Ni* on Si-terminated NiSi2(111) pre-covered with 15.6 Ni nm⁻², 1.15 nm² cell by optB88-vdW//rev-vdW-DF2 (remark: the same calculation in rev-vdW-DF2 missed its lab check on clean surfaces) => E_form relative to bulk Ni 0.65 eV, change in adsorption energy relative to the clean surface (positive = weaker binding) 0.88 eV